Computed values

H$_{2}$HgF$_{4}$ (space group C2/m, #12) by GW (G₀W₀@HSE06) => calculated lowest direct bandgap 6.928 eV
GeS2 (space group I-42d), +3% biaxial strain in the (001) plane, other dimensions held by HISS => calculated lowest direct bandgap 4.546 eV, energy difference ΔE with respect to the unstrained lattice 5.746 meV per atom, mean in-plane stress (negative in compression) 1.197 GPa
Te$_{2}$Se (space group P6$_{3}$mc, #186) by DSH => calculated lowest direct bandgap 0.860 eV
CsKAgSb (space group P2$_{1}$/m, #11), -3.6% biaxial strain in the (001) plane by HSE06 => calculated lowest direct bandgap 1.613 eV, energy difference ΔE with respect to the unstrained lattice 5.295 meV per atom, mean in-plane stress (negative in compression) -0.600 GPa
CdHgSe$_{2}$ (space group Cm, #8), +1.5% biaxial strain in the (001) plane, other dimensions held by HSE06 => calculated lowest direct bandgap 0.586 eV
antimony phosphate (SbPO$_{4}$) (space group Cmcm, #63) by r2SCAN => calculated lowest direct bandgap 4.378 eV
Ca$_{2}$OTe (space group I-42d, #122) by PBEsol => calculated lowest direct bandgap 2.672 eV
Be4Se3O (space group P-43m), +2% uniaxial strain along [110] by HSE06 => calculated lowest direct bandgap 2.554 eV